Calculations on a surface Ru atom (bonded to 9 Ru, and to Hf of the adsorbate; 0.1 Å below the adsorbate-free surface's top heavy atom) beside intact adsorbed Hf(OtBu)4 on clean Ru(0001) (coverage 0.63 per nm²) with RPBE ΔSCF on r²SCAN+rVV10 geometries (remark: its lab check passed, but had no case like this) yield a Ru 3d5/2 BE (vs. E<sub>F</sub>, one-point calibration to experiment) of 279.52 eV and a Ru 3d5/2 binding energy shift relative to the substrate peak of -0.48 eV.